We ran PBE on ZrGeSi<sub>4</sub>N<sub>8</sub> (space group Pm) ((001) biaxial strain, ε = -3.6%) and found that its longest distance from N to its first shell of neighbours is 1.870 Å and its strain normal to the (001) plane is 2.600 %.